ditungsten boride [I4/mcm, no. 140], gallium on the tungsten site, 1 out of 16; DFT-r2SCAN; substitution energy: 1.39 eV
CaCoNiGe2 [I-4m2, no. 119], iron on the cobalt site, 1 out of 5; DFT-r2SCAN (remark: doubtful); substitution energy: 0.47 eV
Ti5Si2Bi [Fmmm, no. 69], aluminum on the silicon site, 1 out of 8; PET-OMat-S (machine-learned potential); substitution energy: 1.39 eV
thallium tetracyanoborate [C2/c, no. 15], silicon on the carbon site, 1 out of 16; DFT-PBEsol (remark: doubtful: it relaxed to a cell whose proportions differ from the given one's by over 8%); substitution energy: 1.48 eV
CZTS [Pmn21, no. 31], tellurium on the sulfur site (site 1 of 3), 1 out of 16; DFT (LDA) (remark: doubtful: it includes the strain energy of another functional's geometry); substitution energy: 1.24 eV
LaPS [Pnma, no. 62], antimony on the phosphorus site, 1 out of 8; r2SCAN+D3(BJ)-ATM; substitution energy: 0.55 eV
CdAlAsSe [R3m, no. 160], gallium on the aluminum site, 1 out of 7; DFT-PBEsol; substitution energy: 0.37 eV
CrRhAs [P31m, no. 157], molybdenum on the chromium site, 1 out of 9; SevenNet-0 (machine-learned potential) (remark: not the ground state); substitution energy: 0.10 eV
Sr3Cd2P4 [C2/m, no. 12], germanium on the phosphorus site (8-fold site), 1 out of 16; DFT (LDA) (remark: doubtful: it includes the strain energy of another functional's geometry); substitution energy: 0.93 eV
LaAl3Ge2 [P63/mmc], Zn substituting for Al (7-fold site), 1 in 18; rev-vdW-DF2 (remark: doubtful: it includes the strain energy of another functional's geometry); substitution energy: 0.02 eV
Y5As3 [P-31m], Si substituting for As, 1 in 18; PET-OMAD-S (machine-learned potential); substitution energy: 1.05 eV
niobium monocarbide [P63/mmc, no. 194], vanadium on the niobium site (site 1 of 2), 1 out of 24; DFT-HSE06 (remark: doubtful: it includes the strain energy of another functional's geometry); substitution energy: 0.84 eV
magnesium sesquicarbide [C2/m, no. 12], germanium on the carbon site (5-fold site), 1 out of 24; PBEsol+D3(BJ) (remark: doubtful: it includes the strain energy of another functional's geometry); substitution energy: 2.33 eV
triclinic niobium trisulfide, germanium on the sulfur site (site 4 of 6), 1 out of 24; PET-OMat-S (machine-learned potential) (remark: doubtful: it includes the strain energy of another functional's geometry); substitution energy: 2.14 eV
Rb2CaCdF6 [Fm-3m, no. 225], mercury on the cadmium site, 1 out of 4; DFT-PBEsol; substitution energy: 2.43 eV
TaW2Mo5 [I4/mmm, no. 139], zirconium on the tungsten site, 1 out of 8; DFT-HSE06; substitution energy: 0.15 eV
InAl3As3Sb [Pm, no. 6], beryllium on the aluminum site (next to 4 As), 1 out of 12; DFT-r2SCAN; substitution energy: 1.31 eV
orthorhombic CaVO3, gold on the vanadium site, 1 out of 8; DFT-PBEsol; substitution energy: 7.56 eV
NbMo2ReTe8 [Pmm2], Bi substituting for Te (site 4 of 4), 1 in 32; r2SCAN+rVV10; substitution energy: 1.54 eV
Ca2Pt3AlSi4 [C222, no. 21], iridium on the platinum site (4-fold site), 1 out of 9; DFT-r2SCAN (remark: doubtful: it includes the strain energy of another functional's geometry); substitution energy: 0.43 eV
post-perovskite magnesium metagermanate, molybdenum on the magnesium site, 1 out of 6; DFT-r2SCAN; substitution energy: 6.10 eV
Pd13In3 [Amm2, no. 38], zinc on the indium site (next to 1 In and 11 Pd), 1 out of 6; DFT-r2SCAN; substitution energy: 0.56 eV
Si2GeSn [Fmm2, no. 42], cobalt on the silicon site, 1 out of 16; PET-OMat-S (machine-learned potential); substitution energy: 1.06 eV
cubic Laves phase TaCr2, iridium on the chromium site, 1 out of 16; DFT-HSE06; substitution energy: -1.68 eV
CaGe2O5 [P-1, no. 2], tantalum on the calcium site, 1 out of 4; DFT-HSE06; substitution energy: 5.09 eV
Sr2MgAu4Ge3 [C222, no. 21], gallium on the germanium site (4-fold site), 1 out of 9; DFT-HSE06 (remark: doubtful: it includes the strain energy of another functional's geometry); substitution energy: -0.16 eV
BaAu2SnS4 [I222, no. 23], chlorine on the sulfur site, 1 out of 16; r2SCAN+D3(BJ) (remark: doubtful: it includes the strain energy of another functional's geometry); substitution energy: 0.35 eV
Ta3C2 [R-3m, no. 166], scandium on the tantalum site (6-fold site), 1 out of 21; DFT-PBEsol; substitution energy: -0.63 eV
orthorhombic lead(II) oxide, rhenium on the lead site, 1 out of 16; DFT-HSE06 (remark: doubtful: it includes the strain energy of another functional's geometry); substitution energy: 2.37 eV
NiAs-type titanium monoselenide, tungsten on the titanium site, 1 out of 18; DFT-HSE06; substitution energy: 3.20 eV
rhombohedral barium cyanamide, calcium on the barium site, 1 out of 12; PET-OMAD-S (machine-learned potential); substitution energy: -0.17 eV
ScHf2Pt9 [P4/mmm, no. 123], tungsten on the hafnium site, 1 out of 8; DFT-r2SCAN (remark: doubtful); substitution energy: 3.95 eV